Formula & Symmetry & Theory & Result \\
\hline
trigonal Cm2SiI2 & P-3m1, no. 164 & r2SCAN+rVV10 & spin polarisation of current 100 % \\
monoclinic Na2Cr2TiS6 & C2/m, no. 12 & DFT (r2SCAN) & mean Bader basin volume (Na) 9.2 Å³; mean Bader basin volume (Cr) 9.6 Å³; mean Bader basin volume (Ti) 8.8 Å³; mean Bader basin volume (S) 27.5 Å³ \\